Calculated properties

Au1 Ga1 Pd1 Zr1 (space group F-43m, no. 216) was studied in DFT (r2SCAN) (remark: elastically unstable), where its density equals 11.2 g/cm³.

Within DFT (r2SCAN), Y3MgPd8 (space group R3m) is found to have a density of 8.66 g/cm³.

InP (space group P42/mnm) was studied in r2SCAN+rVV10, where its density equals 4.51 g/cm³. As measured, InP (F-43m) has a density of 4.78 g/cm³ (single crystal, 298 K).

Nb4 Ni1 Rh4 (space group I4/mmm, no. 139) was studied in DFT (r2SCAN) (remark: elastically unstable), where its density equals 10.2 g/cm³.

Ba1 Bi2 F11 (space group Ibam, no. 72) was studied in DFT (r2SCAN), where its density equals 4.88 g/cm³.

Within r2SCAN+rVV10, C11H10O5 (space group P21, no. 4) is found to have a density of 1.62 g/cm³.

Cu3 Ge1 (space group Fm-3m, no. 225) was studied in DFT (r2SCAN) (remark: elastically unstable), where its density equals 8.78 g/cm³.

O5 Se1 Ti1 (space group Pnma, no. 62) was studied in DFT (r2SCAN), where its density equals 3.29 g/cm³.

Within r2SCAN+rVV10, KLiPbS2 (space group C2/m) (remark: elastically unstable) is found to have a density of 4.05 g/cm³.

Within r2SCAN+U, double perovskite Sr2FeIrO6 (space group C2/m, no. 12) is found to have a density of 7.08 g/cm³.

Within DFT (r2SCAN), Ag1 La1 Mg1 Sn2 (space group I-4m2, no. 119) is found to have a density of 6.61 g/cm³.

Within DFT (r2SCAN), Co2Ni (space group Immm) (remark: elastically unstable) is found to have a density of 9.19 g/cm³.

Within r2SCAN+U, O3 Sr1 V1 (space group Cmcm, no. 63) is found to have a density of 3.39 g/cm³.

Within r2SCAN+U, K2NaNiF6 (space group I4/mmm) (remark: elastically unstable) is found to have a density of 3.35 g/cm³.

Ga4 In1 (space group Fmmm, no. 69) was studied in DFT (r2SCAN), where its density equals 6.65 g/cm³.